formula, symmetry, system, method, remark, result
reaction HCl* → Cl* + H* on Si-terminated NbSi2(10-12) precovered with 13.7 F per nm², -, 1.53 nm² surface supercell, harmonic transition-state theory on optB88-vdW//rev-vdW-DF2, "the same calculation in rev-vdW-DF2 missed its lab check on clean surfaces' barriers; the surface itself rearranges; the layer rearranges into a higher form than its reference, and a lower one may exist; may include a further rebuilding of the surface; any barrier to entering the layer is left out", "log10(sr) at 300 °C, with sr the reactive sticking coefficient without blocking by the layer -3.1"
germanium, Fd-3m, "ordered alloy formed by replacing 1 out of every 16 Ge atoms with Sn, Ge15Sn (F-43m), uncharged cell, pure shear stress on (111) along [11-2], other stresses zero", r2SCAN, -, interatomic distance of the most elongated Ge-Sn neighbor pair at 17.5% applied shear strain 2.616 Å; interatomic distance of the most elongated Ge-Sn neighbor pair at 21% applied shear strain 2.627 Å; interatomic distance of the most elongated Ge-Sn neighbor pair at 24.5% applied shear strain 2.640 Å; interatomic distance of the most elongated Ge-Sn neighbor pair at 28% applied shear strain 2.654 Å; interatomic distance of the most elongated Ge-Sn neighbor pair at 31.5% applied shear strain 2.673 Å; interatomic distance of the most elongated Ge-Sn neighbor pair at 35% applied shear strain 2.683 Å
In-Zn-O in the amorphous phase (In:Zn at. ratio 1:3), -, "Zn atom (with a share of the trapped electrons; neighbours O at 1.92 and 1.94 Å; nearest metal Zn at 2.39 Å; 1.74 Å from the defect) at an O vacancy with one H 3.9 Å away (charge -1; as H on metal; the missing O was bonded to 1 In and 3 Zn; the metals nearest to the vacant site are Zn at 1.5 Å, Zn at 1.7 Å, Zn at 1.8 Å, Zn at 2.6 Å and Zn at 2.9 Å)", HSE06 on r²SCAN geometries, "such values missed their lab check; a learned potential made the glass; metals trap two of the electrons, and in HSE06 such forms are almost never as stable as charge +1", C_Q(⁶⁷Zn) 45.6 MHz; quadrupolar asymmetry parameter ηQ 0.28
single Hf adatom on the Au(111) surface, -, -, r²SCAN+rVV10, "this method missed its lab check on metal adatoms; the adatom is metastable, as it's lower once it enters or rearranges the surface", energy of adsorption from the free atom (negative for stable adsorption) -5.037 eV
amorphous In-Ga-Zn oxide (In:Ga:Zn = 10:1:1), -, "mean spectrum of 56 random O atoms, defect-free, 1 eV broadening, energy scale calibrated to ZnO's measured peak", r²SCAN with a full core hole, such values missed their lab check; a learned potential made the glass, "E_onset (O K-edge, σ = 0.25 Mb) 531.45 eV; absorption-weighted mean photon energy ⟨E⟩ at the O K edge from 528 to 548 eV 538.31 eV; X-ray absorption peak energy Ep (O K edge, 1st of 2 peaks) 533.4 eV; hν at the 2nd of 2 O K-edge absorption maxima 538.1 eV"
*CH3NH2 → *CH3NH + *H over Pt(111), -, -, RPBE//rev-vdW-DF2, not checked against measurements, energy of reaction with all species adsorbed separately 0.74 eV
rutile SnO2, P42/mnm, "In on Sn's site next to interstitial H, charge +1, spin 1/2, about C1 symmetry, nucleus: O with 2 Sn at 2.17 to 2.18 Å and 1 In at 2.30 Å, with the most spin", r²SCAN on HSE06 geometries, -, electric quadrupole interaction constant eQV_zz/h of O-17 -8.60 MHz; spin density integrated over the atom's Voronoi cell 0.677 electrons
rutile-type TiO2 with 2 substitutional Sc on the Ti sublattice and 1 vacancy on the O sublattice per 8-formula-unit cell, -, "(110) film commensurately strained to a MoO2 substrate, minimum-energy configuration among those examined, Cm symmetry, ideal rutile axes ordered a ≤ b", LDA, not checked against measurements; for one orientation of the dopants; the film keeps a shear from its dopants' order; undoped rutile TiO2 comes out much too soft; includes local shifts around the defects, ionic dipole moment per unit volume from formal charges 3.5 μC cm⁻²
bare β-Si3N4 (10-10) surface, -, "N atom (in C6H17HfN3; bonded to 2 C and Hf, and to Si of the surface) of reacted Hf(NMe2)4 (split into C6H17HfN3 (on N and Si), H (on N) and C2H6N (on Si)), surface coverage 0.76 nm⁻²", PBEsol ΔSCF on r²SCAN+rVV10 geometries, "its lab check passed, but had no case like this; other products may be lower", "N 1s binding energy (referenced to the vacuum level of the adsorbate-free surface, calibrated to one measured line) 405.86 eV; N 1s BE shift from the substrate signal 2.20 eV"
hafnium monocarbide, Fm-3m, "vacancy-assisted In migration, substituting for C, as a complex with a vacant C site", optB86b-vdW on r²SCAN geometries, not checked against measurements; activation energies built on it missed their lab check, Em (3D) 3.63 eV; energy of the highest solute–vacancy exchange transition state above the lowest-energy solute–vacancy pair 2.41 eV
a free-standing (0001) film of 7 cation layers cut from wurtzite (P63mc) ZnO, -, "2×2 cell, with 2 × (OH⁻ added on the positive face and H⁺ added on the negative face), doped with 1 Ga for Zn and 1 N for O per 36 Å² cell, dopants in the middle layers", one-shot HSE06 on r²SCAN+rVV10 orbitals and geometries, not checked against measurements; sensitive to the arrangement of H; the k-mesh can miss a band edge, ionization potential of the positively poled surface 4.75 eV; ionization potential (IP) of the negative polar face 5.40 eV; electron affinity of the positive polar surface 2.55 eV; χ (P⁻ surface) 3.20 eV; theoretical E_gap (counting any surface states) 2.20 eV
"amorphous mixed oxide of indium, gallium and zinc in the atomic proportions 3:2:1", -, "In atom (bonded to 5 O at 2.07 to 2.29 Å), non-defective cell, melt-quench realization 3", HSE06 on r²SCAN geometries, "such values missed their lab check, which had only other elements; a learned potential made the glass", quadrupole coupling constant C_Q of ¹¹⁵In 231 MHz
bare Cu(111) slab, -, "one impact of a neutral 75 eV Ar atom, arriving at 90° to the surface plane, directed at a point 0.1 Å from the highest copper atom, line of approach 0.10 Å from top Cu and 1.36 Å from Cu 2.1 Å down from the top, target at 0 K", r2SCAN, "not checked against measurements; the pseudopotentials make the closest collision's repulsion too high; one trajectory, not a mean", "total-energy difference, final state (relaxed slab, departed species at rest) minus initial state (undisturbed slab, free projectile) 1.84 eV"
wurtzite GaN, P63mc, "Li on Ga's site next to Sc on Ga's site, charge -2, Cs symmetry, local vibrational mode: the 2nd highest of 9, mostly of atoms other than the defect's Li", r2SCAN, may lie within the host's longitudinal optical band, "modal KE fraction (N neighbour, 2.03 Å from defect Li) 0.43; fraction of the mode's kinetic energy on an N atom 2.01 Å from the defect's Li (larger fraction of 2 such atoms) 0.09; fraction of the mode's kinetic energy on an N atom 2.01 Å from the defect's Li (smaller fraction of 2 such atoms) 0.08; modal KE fraction (N neighbour, 2.05 Å from defect Li) 0.08"
theta-aluminum oxide, -, "Mg at the Al position adjacent to Mg at the Al position (Mg_Al–Mg_Al), charge 0, spin 1, on the Al site with 6 O at a mean 1.93 Å and the Al site with 6 O at a mean 1.93 Å, about Ci symmetry, nucleus: O with 2 Al at 1.82 to 1.96 Å and 1 Mg at 2.13 Å, with the most spin, mean of 2 alike", r²SCAN on HSE06 geometries, -, electric quadrupole interaction constant eQV_zz/h of O-17 -9.80 MHz; spin density integrated over the atom's Voronoi cell 0.610 electrons
In-Zn-O in the amorphous phase (In:Zn at. ratio 1:5), -, "O atom (of a hydroxyl; neighbours Zn at 2.01 Å (which has 4 O), Zn at 2.09 Å (4 O), In at 2.24 Å (5 O); H at 0.988 Å; 0.99 Å from the defect) at two interstitial H from a split H2 (charge 0; as one H on metal and a hydroxyl; the metals nearest to either H are Zn at 1.6 Å, Zn at 2.4 Å, Zn at 2.5 Å, In at 2.6 Å and In at 2.7 Å)", LAK ΔSCF on r²SCAN geometries, a learned potential made the glass; includes a lasting rearrangement of the glass, "O 1s chemical shift in binding energy, referenced to the average of all O sites in the defect-free film 1.56 eV"
tantalum metal, Im-3m, "Ag substituting for Ta at a ⟨100⟩ edge dislocation, slip vector ⟨100⟩ on (011), line sense along ⟨011⟩, one defect per 9.3 Å of dislocation length", PBEsol, -, "distance between Ag and its closest neighboring atom in the bulk 2.88 Å; Lowdin charge of Ag, bulk 0.66 e"
surface reaction Si2H6(ads) → 2 SiH3(ads) on Si-terminated NiSi2(111) with 1.7 PF3 per nm² coadsorbed, -, 1.15 nm² surface supercell, harmonic transition-state theory on RPBE//rev-vdW-DF2, "only an estimate, as no saddle converged", "log10(sr) at 300 °C, with sr the reactive sticking coefficient without blocking by the layer -14.2"
fifth intermediate in the aqueous cleavage of the Si-N bond of SiF2-NH in the ring SiF2NH(SiH2NH)3 (a cluster model of silicon nitride) by water (helped by H3PO4), -, "3 further explicit waters, etchant at 1 mol/L, associative path; at this point: adduct", ωB97M-V/SMD//B3LYP-D4, -, Si–N(leaving group) Wiberg bond index 0.46; IAO partial charge of the central Si 1.85 e; IAO partial charge of the leaving nitrogen atom -0.94 e
Ga-Zn-O in the amorphous phase (Ga:Zn at. ratio 1:2), -, "Ga atom (bonded to 4 O; 3.89 Å from the defect) at an O vacancy holding two H (charge 0; as two H on metals; the missing O was bonded to 1 Ga and 3 Zn; nearest metals Ga at 1.7 Å, Zn at 2.2 Å, Zn at 2.4 Å, Zn at 2.5 Å and Zn at 3.3 Å)", r2SCAN, such values missed their lab check; a learned potential made the glass; includes a lasting rearrangement of the glass, ⁷¹Ga C_Q 14.7 MHz; quadrupolar asymmetry parameter ηQ 0.87
monoclinic gallium(III) oxide, -, "Be at the Ga position adjacent to Si at the Ga position (Be_Ga–Si_Ga), charge +1, spin 1/2, on the Ga site with 4 O at a mean 1.84 Å and the Ga site with 4 O at a mean 1.84 Å, about Cs symmetry, nucleus: Ga with 4 O at 1.83 to 1.87 Å, 3.37 Å from the atom with the most spin, mean of 2 alike", DD-PBE0 on HSE06 geometries, -, ⁶⁹Ga quadrupolar coupling constant CQ 22.6 MHz; spin density integrated over the atom's Voronoi cell 0.000 electrons
OH-terminated α-cristobalite SiO2(101) with 4.9 single Si-OH groups per nm², -, "band of the bend of OH bonded to Si (mixed with the Si-O stretch of OH bonded to Si; bend of CH bonded to two C and Hf; one mode per cell) at the reacting site after the step O-H* + HfCp2Me2 → O-Hf(C5H5)2Me* + CH4, 1.6 nm² supercell", PBEsol, such values missed their lab check in r2SCAN+rVV10; the product may have lower forms, band position (harmonic approximation) 908 1/cm
the aqueous half-reaction [TiOCl2(OH)2]²⁻ + H2O + H⁺ + e⁻ ⇌ [TiCl2(OH)3(H2O)]²⁻, -, -, ωB97M-V/SMD//B3LYP-D4 with no outer waters, this method missed its lab check; the method's mean absolute error on like measurements is 0.49 V, E°_red (vs. SHE) -0.37 V
Al2Sc, Fd-3m, "free-standing 0.62 nm thick (110) film, 5 atomic layers, both faces Al-terminated, 300 K, current along [1-10], by projection on atomic spheres", r2SCAN, "magnetic here, unlike the bulk, perhaps spuriously; functionals differ widely on its moments", relative contribution of atomic layer 1 from the top (aluminum) to the ballistic conductance 6.2 %; relative contribution of atomic layer 2 from the top (aluminum and scandium) to the ballistic conductance 42.1 %; relative contribution of atomic layer 3 from the top (aluminum) to the ballistic conductance 3.4 %